Computed values

transition-state theory on HSE06-D3(BJ)//r2SCAN+rVV10 gives the reaction Hf(NMe2)4 → HfC8H24N4(H)* (in which the surface's O-H bond parts, with what it took from the surface in brackets; Hf(NMe2)4 = tetrakis(dimethylamido)hafnium) at a full inhibitor layer of octylphosphonic acid (bound by OctPO3H2 + OH* → PC8H17O3* + H* + H2O; 5.0 per nm²) on a-HfO2 slab with 6.7 surface OH per nm² (A = 1.19 nm², P = 10 Pa) (remark: not checked against measurements; from a constrained structure, not a true saddle; one patch of a glass that a learned potential made; the reference layer relaxed to a lower form; with estimated vibrations) a log10 of the rate constant of the reaction from the adsorbed state in s⁻¹ (250 °C) of -89.4.